{"formula": "InGaZnO4", "case": "O primary knock-on atom (PKA), layered Ga/Zn-ordered structure (b < a < c), PKA bonded to 2 Ga and 2 Zn, 182-atom supercell, 0 K, recoil about 3° off a bond axis, directed away from that neighbour, 62° from aiming at any bonded neighbour, 102° from the c axis, passing 1.0 Å from the O atom 4.2 Å ahead, one trajectory after a 15.7 eV recoil", "xc": "PBEsol on r²SCAN geometries", "remark": "not checked against measurements", "energy stored in the relaxed damage [eV]": 5.31}